Q: What does r2SCAN molecular dynamics give for one impact of a neutral 50 eV Ar atom on α-cristobalite SiO2(101) with 2.4 OSiMe3 and 2.4 OH per nm² (incident along the normal, on a line that passes 1.79 Å from H 0.4 Å above the top and 1.19 Å from H 0.1 Å below the top, slab at 0 K) (remark: one trajectory, not a mean)?
A: The highest recoil energy among the slab's hydrogen atoms is 1.15 eV and the highest recoil energy among the slab's carbon atoms is 1.00 eV.